Calculated properties

compound & case & functional & remark & log10 of the forward rate constant in site⁻¹ s⁻¹ at 200 °C and unit coverages & log10 of the forward rate constant in site⁻¹ s⁻¹ at 300 °C and unit coverages & log10 of the forward rate constant in site⁻¹ s⁻¹ at 400 °C and unit coverages \\
\hline
the reaction Rh(hfac)(CO)2* + O* → Rh(CO)2* + CF3C(O)2CHC(CF3)O* on Rh(111) precovered with 7.6 O per nm² & 1.57 nm² cell, hfac: hexafluoroacetylacetonate & harmonic transition-state theory on optB88-vdW//rev-vdW-DF2 & the same calculation in rev-vdW-DF2 missed its lab check on clean surfaces' barriers; the layer rearranges into a higher form than its reference, and a lower one may exist; the layer has a lower arrangement that the search missed; the search may have missed a lower arrangement of the layer; the barrier may be too low, as DFT didn't follow the whole path; DFT didn't follow the whole path; may be too fast, as any rise to the separated fragments isn't counted & -8.9 & -5.3 & -2.8 \\